Task: estimate the r2SCAN result for a neutral Al-on-Ga antisite (site 4 of 5) in ordered Ga$_{0.625}$Al$_{0.375}$P$_{0.625}$As$_{0.375}$ [P1] (pure-element reservoirs, 32-atom supercell).
Answer: E$_f$ -0.1 eV

Q: What does PET-OMat-S (machine-learned potential) give for Ga$_{10}$NiLa$_2$(101) surface [I4/mmm] (film thickness 4.2 Å)?
A: The specific surface energy is 0.8 J/m2.

Q: What does HSE06 give for ordered Mg$_{0.5}$Zn$_{0.5}$Se(100) surface [Pmn2$_1$] (film thickness 10.2 Å)?
A: The EA is 3.3 eV.

Q: What does HSE06 give for a Ga-for-In substitution in InPd$_2$Np$_2$ [P4/mbm] (1 in every 6 substituted) (remark: not the ground state; doubtful: the cells may be in different spin or electronic states, so their differences needn't come from the stated change)?
A: The electronic DOS in a window of about ±0.4 eV centered on the Fermi energy is 0.493 states/eV per atom, the spin polarization P close to the Fermi level is 8.94 % and the net spin magnetic moment per cell is 49 Bohr magnetons.